Calculated properties

1. hydroxylated α-cristobalite SiO2(101) (single silanols, 4.9 OH/nm²), gain peak (mostly the O-H stretch of hydrogen-bonded OH bonded to Si; the lower in wavenumber of 2 such) in the infrared difference spectrum (after less before, reacting groups only, field normal to the surface, 20 cm-1 line width) of the step O-SiMe3* + ZrCp(NMe2)3 → O-Zr(C5H5)(NMe2)2* + SiMe3(NMe2) (earlier: SiMe3(NMe2) binds at O-H and loses NMe2 as HNMe2), 1.6 nm² supercell: r²SCAN+rVV10 (remark: not checked against measurements; the product may have lower forms) IR intensity increase ΔI per cell, as one line of the same peak height 880 km/mol